First-principles data

- AlN (aluminium nitride), complex formed by a N monovacancy and a C dopant on a N site (V(N)–C(N)), charge -1, spin 1/2, about Cs symmetry, nucleus: N with 4 Al at 1.86 to 1.91 Å, 1.9 Å from the atom with the most spin, mean of 2 alike: HSE06 (remark: the sign means little, as η is near 1) ¹⁴N nuclear quadrupole coupling constant 0.27 MHz, η 0.95
- beta-Si3N4 in P63/m, C on Si's site next to interstitial H, charge 0, spin 1/2, about Cs symmetry, nucleus: N with 1 C at 1.47 Å and 2 Si at 1.77 to 1.80 Å, 1.47 Å from the atom with the most spin, mean of 2 alike: HSE06 (remark: this charge is never the stable one; the sign means little, as η is near 1) ¹⁴N nuclear quadrupole coupling constant -3.60 MHz, η 0.97
- GaN (gallium(III) nitride), complex formed by a Ga monovacancy and a Ge dopant on a Ga site (V(Ga)–Ge(Ga)), charge 0, spin 1, about C1 symmetry, nucleus: N with 3 Ga at 1.92 to 1.93 Å, with the most spin: r2SCAN on HSE06 geometries ¹⁴N nuclear quadrupole coupling constant 3.70 MHz, Voronoi atomic spin population ρ 0.792 electrons